First-principles data

At the transition-state theory with Eckart tunneling on PW6B95-D3(BJ)//ωB97X-D3(BJ) level, the gas-phase oxidative addition Ir(C2H4)Cp + CH4 → IrH(C2H4)(CH3)Cp (remark: the same calculation in ωB97M-V missed its lab check on rates; overstated, as the saddle lies below the reactants; may be far slower at low pressure) shows a log10 rate constant (cm3 molecule-1 s-1, 100 °C, high-P limit) of -11.2, a log10 rate constant (cm3 molecule-1 s-1, 200 °C, high-P limit) of -11.6, a log10 rate constant (cm3 molecule-1 s-1, 300 °C, high-P limit) of -11.8 and a log10 rate constant (cm3 molecule-1 s-1, 400 °C, high-P limit) of -12.0.

At the transition-state theory with Eckart tunneling on PW6B95-D3(BJ)//ωB97X-D3(BJ) level, the gas-phase oxygen transfer Rh(Me-amd)(CO)2 + N2O → RhO(Me-amd)(CO)2 + N2 (Me-amd: N,N'-dimethylacetamidinate) (remark: the same calculation in ωB97M-V missed its lab check on rates; part of the path wasn't followed, so the barrier may be higher; a far lower saddle may exist) shows a log10 rate constant (cm3 molecule-1 s-1, 100 °C, high-P limit) of -38.5, a log10 rate constant (cm3 molecule-1 s-1, 200 °C, high-P limit) of -33.1, a log10 rate constant (cm3 molecule-1 s-1, 300 °C, high-P limit) of -29.5 and a log10 rate constant (cm3 molecule-1 s-1, 400 °C, high-P limit) of -27.0.

According to transition-state theory with Eckart tunneling on ωB97M-V//ωB97X-D3(BJ), the abstraction reaction GeCl4 + GeH3 → GeCl3 + GeH3Cl in the gas phase has a log10 rate constant (cm3 molecule-1 s-1, 100 °C, high-P limit) of -17.6, a log10 rate constant (cm3 molecule-1 s-1, 200 °C, high-P limit) of -16.5, a log10 rate constant (cm3 molecule-1 s-1, 300 °C, high-P limit) of -15.8 and a log10 rate constant (cm3 molecule-1 s-1, 400 °C, high-P limit) of -15.3.

At the transition-state theory with Eckart tunneling on PBE0-D3(BJ)//ωB97X-D3(BJ) level, Ti(NH2)Br3 + NH3 → Ti(NH2)2Br2 + HBr (gas-phase protonolysis) (remark: the same calculation in ωB97M-V missed its lab check on rates) shows a log10 rate constant (cm3 molecule-1 s-1, 100 °C, high-P limit) of -20.7, a log10 rate constant (cm3 molecule-1 s-1, 200 °C, high-P limit) of -19.3, a log10 rate constant (cm3 molecule-1 s-1, 300 °C, high-P limit) of -18.3 and a log10 rate constant (cm3 molecule-1 s-1, 400 °C, high-P limit) of -17.6.

At the transition-state theory with Eckart tunneling on CCSD(T)//ωB97X-D3(BJ) level, the bimolecular oxidative-addition reaction between Pt(CH2CHCH2)2(g) and CH4(g) producing PtH(CH2CHCH2)2(CH3)(g) (remark: the same calculation in ωB97M-V missed its lab check on rates; may be far slower at low pressure; its basis overbinds saddles with such heavy atoms, so the barrier is probably too low) shows a log10 rate constant (cm3 molecule-1 s-1, 100 °C, high-P limit) of -37.1, a log10 rate constant (cm3 molecule-1 s-1, 200 °C, high-P limit) of -31.9, a log10 rate constant (cm3 molecule-1 s-1, 300 °C, high-P limit) of -28.4 and a log10 rate constant (cm3 molecule-1 s-1, 400 °C, high-P limit) of -26.0.

According to transition-state theory with Eckart tunneling on PW6B95-D3(BJ)//ωB97X-D3(BJ), the bimolecular oxidative-addition reaction between Ir(CH2CHCH2)(CO)3(g) and HI(g) producing IrH(CH2CHCH2)I(CO)3(g) (remark: the same calculation in ωB97M-V missed its lab check on rates; part of the path wasn't followed, so the barrier may be higher; may be far slower at low pressure) has a log10 rate constant (cm3 molecule-1 s-1, 100 °C, high-P limit) of -18.5, a log10 rate constant (cm3 molecule-1 s-1, 200 °C, high-P limit) of -17.4, a log10 rate constant (cm3 molecule-1 s-1, 300 °C, high-P limit) of -16.6 and a log10 rate constant (cm3 molecule-1 s-1, 400 °C, high-P limit) of -16.1.

At the transition-state theory with Eckart tunneling on CCSD(T)//ωB97X-D3(BJ) level, SnCl3I + HI → SnCl2I2 + HCl (gas-phase protonolysis) (remark: the same calculation in ωB97M-V missed its lab check on rates; its basis overbinds saddles with such heavy atoms, so the barrier is probably too low) shows a log10 rate constant (cm3 molecule-1 s-1, 100 °C, high-P limit) of -24.2, a log10 rate constant (cm3 molecule-1 s-1, 200 °C, high-P limit) of -21.9, a log10 rate constant (cm3 molecule-1 s-1, 300 °C, high-P limit) of -20.3 and a log10 rate constant (cm3 molecule-1 s-1, 400 °C, high-P limit) of -19.2.

At the transition-state theory with Eckart tunneling on r2SCAN-D4//ωB97X-D3(BJ) level, the gas-phase ligand exchange Ga(CH3)3 + BBr3 → Ga(CH3)2Br + BBr2CH3 (remark: not checked against measurements) shows a log10 rate constant (cm3 molecule-1 s-1, 100 °C, high-P limit) of -17.9, a log10 rate constant (cm3 molecule-1 s-1, 200 °C, high-P limit) of -17.2, a log10 rate constant (cm3 molecule-1 s-1, 300 °C, high-P limit) of -16.8 and a log10 rate constant (cm3 molecule-1 s-1, 400 °C, high-P limit) of -16.4.

At the transition-state theory with Eckart tunneling on r2SCAN-D4//ωB97X-D3(BJ) level, the abstraction reaction SiBr4 + GeH3 → SiBr3 + GeH3Br in the gas phase shows a log10 rate constant (cm3 molecule-1 s-1, 100 °C, high-P limit) of -16.0, a log10 rate constant (cm3 molecule-1 s-1, 200 °C, high-P limit) of -15.4, a log10 rate constant (cm3 molecule-1 s-1, 300 °C, high-P limit) of -15.0 and a log10 rate constant (cm3 molecule-1 s-1, 400 °C, high-P limit) of -14.7.

According to transition-state theory with Eckart tunneling on PW6B95-D3(BJ)//ωB97X-D3(BJ), the abstraction reaction Al(C2H5)3 + CF3 → Al(C2H4)(C2H5)2 + CHF3 in the gas phase has a log10 rate constant (cm3 molecule-1 s-1, 100 °C, high-P limit) of -15.9, a log10 rate constant (cm3 molecule-1 s-1, 200 °C, high-P limit) of -15.7, a log10 rate constant (cm3 molecule-1 s-1, 300 °C, high-P limit) of -15.5 and a log10 rate constant (cm3 molecule-1 s-1, 400 °C, high-P limit) of -15.3.

At the transition-state theory with Eckart tunneling on r2SCAN-D4//ωB97X-D3(BJ) level, PtF6 + HI → PtF5I + HF (gas-phase protonolysis) (remark: the same calculation in ωB97M-V missed its lab check on rates; in ωB97M-V at 300 °C it's limited by collisions, so only an upper bound; one step's saddle wasn't found in DFT; overstated, as the saddle lies below the reactants; strong spin-orbit coupling is left out) shows a log10 rate constant (cm3 molecule-1 s-1, 100 °C, high-P limit) of -9.6, a log10 rate constant (cm3 molecule-1 s-1, 200 °C, high-P limit) of -9.6, a log10 rate constant (cm3 molecule-1 s-1, 300 °C, high-P limit) of -9.5 and a log10 rate constant (cm3 molecule-1 s-1, 400 °C, high-P limit) of -9.5.

According to transition-state theory with Eckart tunneling on PBE0-D3(BJ)//ωB97X-D3(BJ), SiH3F + H2 → SiH4 + HF (gas-phase protonolysis) (remark: the same calculation in ωB97M-V missed its lab check on rates) has a log10 rate constant (cm3 molecule-1 s-1, 100 °C, high-P limit) of -42.9, a log10 rate constant (cm3 molecule-1 s-1, 200 °C, high-P limit) of -36.3, a log10 rate constant (cm3 molecule-1 s-1, 300 °C, high-P limit) of -31.9 and a log10 rate constant (cm3 molecule-1 s-1, 400 °C, high-P limit) of -28.9.

At the transition-state theory with Eckart tunneling on PBE0-D3(BJ)//ωB97X-D3(BJ) level, the gas-phase reaction Mo(N(CH3)2)4 + cyclo[NHSiH2NHSiH2] → Mo(NHSiH2NHSiH2N(CH3)2)(N(CH3)2)3 (second reactant: a molecular model of a silazane ring of two Si; surface modeled: silicon nitride) (remark: not checked against measurements; a structure keeps a stray imaginary mode; part of the path wasn't followed, so the barrier may be higher; one step's saddle wasn't found in DFT; overstated, as the saddle lies below the reactants) shows a log10 rate constant (cm3 molecule-1 s-1, 100 °C, high-P limit) of -16.0, a log10 rate constant (cm3 molecule-1 s-1, 200 °C, high-P limit) of -15.9, a log10 rate constant (cm3 molecule-1 s-1, 300 °C, high-P limit) of -15.8 and a log10 rate constant (cm3 molecule-1 s-1, 400 °C, high-P limit) of -15.7.

At the transition-state theory with Eckart tunneling on CCSD(T)//ωB97X-D3(BJ) level, BBr3 + SiH2Cl2 → BBr2SiHCl2 + HBr (silylation, gas phase) (remark: not checked against measurements; its basis overbinds saddles with such heavy atoms, so the barrier is probably too low) shows a log10 rate constant (cm3 molecule-1 s-1, 100 °C, high-P limit) of -36.2, a log10 rate constant (cm3 molecule-1 s-1, 200 °C, high-P limit) of -31.7, a log10 rate constant (cm3 molecule-1 s-1, 300 °C, high-P limit) of -28.7 and a log10 rate constant (cm3 molecule-1 s-1, 400 °C, high-P limit) of -26.6.

At the transition-state theory with Eckart tunneling on CCSD(T)//ωB97X-D3(BJ) level, W(OH)F5 + H2O → W(OH)2F4 + HF (gas-phase protonolysis) (remark: the same calculation in ωB97M-V missed its lab check on rates; its basis overbinds saddles with such heavy atoms, so the barrier is probably too low) shows a log10 rate constant (cm3 molecule-1 s-1, 100 °C, high-P limit) of -23.4, a log10 rate constant (cm3 molecule-1 s-1, 200 °C, high-P limit) of -21.6, a log10 rate constant (cm3 molecule-1 s-1, 300 °C, high-P limit) of -20.4 and a log10 rate constant (cm3 molecule-1 s-1, 400 °C, high-P limit) of -19.5.

At the transition-state theory with Eckart tunneling on ωB97M-V//ωB97X-D3(BJ) level, the bimolecular oxidative-addition reaction between RhH(PF3)3(g) and CH4(g) producing RhH2(CH3)(PF3)3(g) (remark: this method missed its lab check on rates; may be far slower at low pressure) shows a log10 rate constant (cm3 molecule-1 s-1, 100 °C, high-P limit) of -25.0, a log10 rate constant (cm3 molecule-1 s-1, 200 °C, high-P limit) of -22.4, a log10 rate constant (cm3 molecule-1 s-1, 300 °C, high-P limit) of -20.7 and a log10 rate constant (cm3 molecule-1 s-1, 400 °C, high-P limit) of -19.4.

At the transition-state theory with Eckart tunneling on ωB97M-V//ωB97X-D3(BJ) level, the gas-phase abstraction Ru(CH3)Cp(CO)2 + CH3 → Ru(CH2)Cp(CO)2 + CH4 (remark: not checked against measurements) shows a log10 rate constant (cm3 molecule-1 s-1, 100 °C, high-P limit) of -18.7, a log10 rate constant (cm3 molecule-1 s-1, 200 °C, high-P limit) of -17.7, a log10 rate constant (cm3 molecule-1 s-1, 300 °C, high-P limit) of -17.0 and a log10 rate constant (cm3 molecule-1 s-1, 400 °C, high-P limit) of -16.4.

At the transition-state theory with Eckart tunneling on PBE0-D3(BJ)//ωB97X-D3(BJ) level, ReCl5 + H2O2 → Re(OOH)Cl4 + HCl (gas-phase protonolysis) (remark: the same calculation in ωB97M-V missed its lab check on rates; strong spin-orbit coupling is left out) shows a log10 rate constant (cm3 molecule-1 s-1, 100 °C, high-P limit) of -15.6, a log10 rate constant (cm3 molecule-1 s-1, 200 °C, high-P limit) of -15.3, a log10 rate constant (cm3 molecule-1 s-1, 300 °C, high-P limit) of -15.1 and a log10 rate constant (cm3 molecule-1 s-1, 400 °C, high-P limit) of -14.9.

According to transition-state theory with Eckart tunneling on ωB97M-V//ωB97X-D3(BJ), ZnH(C2H5) + H2 → ZnH2 + C2H6 (gas-phase protonolysis) (remark: this method missed its lab check on rates) has a log10 rate constant (cm3 molecule-1 s-1, 100 °C, high-P limit) of -33.9, a log10 rate constant (cm3 molecule-1 s-1, 200 °C, high-P limit) of -29.4, a log10 rate constant (cm3 molecule-1 s-1, 300 °C, high-P limit) of -26.3 and a log10 rate constant (cm3 molecule-1 s-1, 400 °C, high-P limit) of -24.1.

At the transition-state theory with Eckart tunneling on r2SCAN-D4//ωB97X-D3(BJ) level, SiH(OCH3)3 + H2 → SiH2(OCH3)2 + CH3OH (gas-phase protonolysis) (remark: the same calculation in ωB97M-V missed its lab check on rates) shows a log10 rate constant (cm3 molecule-1 s-1, 100 °C, high-P limit) of -41.8, a log10 rate constant (cm3 molecule-1 s-1, 200 °C, high-P limit) of -35.6, a log10 rate constant (cm3 molecule-1 s-1, 300 °C, high-P limit) of -31.6 and a log10 rate constant (cm3 molecule-1 s-1, 400 °C, high-P limit) of -28.7.

According to transition-state theory with Eckart tunneling on ωB97M-V//ωB97X-D3(BJ), CrO2Cl2 + HI → CrO2ClI + HCl (gas-phase protonolysis) (remark: this method missed its lab check on rates) has a log10 rate constant (cm3 molecule-1 s-1, 100 °C, high-P limit) of -25.3, a log10 rate constant (cm3 molecule-1 s-1, 200 °C, high-P limit) of -22.7, a log10 rate constant (cm3 molecule-1 s-1, 300 °C, high-P limit) of -21.0 and a log10 rate constant (cm3 molecule-1 s-1, 400 °C, high-P limit) of -19.8.

At the transition-state theory with Eckart tunneling on CCSD(T)//ωB97X-D3(BJ) level, the gas-phase addition MoO2Cl2 + GeH4 → Mo(GeH3O)(OH)Cl2 (remark: not checked against measurements; needs a change of spin, so may be far slower; may be far slower at low pressure; a path in another spin may be far faster; its basis overbinds saddles with such heavy atoms, so the barrier is probably too low) shows a log10 k_HPL (singlet pathway, T = 100 °C, k in cm³/molecule/s) of -36.3, a log10 k_HPL (singlet pathway, T = 200 °C, k in cm³/molecule/s) of -31.5, a log10 k_HPL (singlet pathway, T = 300 °C, k in cm³/molecule/s) of -28.3 and a log10 k_HPL (singlet pathway, T = 400 °C, k in cm³/molecule/s) of -26.0.

According to transition-state theory with Eckart tunneling on PBE0-D3(BJ)//ωB97X-D3(BJ), the bimolecular oxidative-addition reaction between RhCl(CO)2(g) and HF(g) producing RhHClF(CO)2(g) (remark: the same calculation in ωB97M-V missed its lab check on rates; may be far slower at low pressure) has a log10 rate constant (cm3 molecule-1 s-1, 100 °C, high-P limit) of -21.6, a log10 rate constant (cm3 molecule-1 s-1, 200 °C, high-P limit) of -19.8, a log10 rate constant (cm3 molecule-1 s-1, 300 °C, high-P limit) of -18.6 and a log10 rate constant (cm3 molecule-1 s-1, 400 °C, high-P limit) of -17.7.

According to transition-state theory with Eckart tunneling on ωB97M-V//ωB97X-D3(BJ), gas-phase ligand exchange between SnCl2 and BBr3 to form SnBrCl and BBr2Cl (remark: not checked against measurements; overstated, as the saddle lies below the reactants) has a log10 rate constant (cm3 molecule-1 s-1, 100 °C, high-P limit) of -13.1, a log10 rate constant (cm3 molecule-1 s-1, 200 °C, high-P limit) of -13.5, a log10 rate constant (cm3 molecule-1 s-1, 300 °C, high-P limit) of -13.8 and a log10 rate constant (cm3 molecule-1 s-1, 400 °C, high-P limit) of -14.0.